First-principles data

rhombohedral Ta2Zr3Al (space group R32) was studied in PET-OMat-S (machine-learned potential), where its enthalpy of formation equals 0.1 eV/atom.
delafossite CuInO2 (space group R-3m) was studied in HSEsol, where its theoretical electronic band gap equals 1.7 eV.
Within PET-OMat-S (machine-learned potential), monoclinic Pd3Zn3SnGe (space group Pm) (remark: without LO-TO splitting) is found to have a highest Γ-point phonon frequency of 184 cm-1.
trigonal PbGe5C2 (space group P3m1) (4 GPa) was studied in DFT-PBEsol, where its mean atomic volume equals 17 Å³ per atom.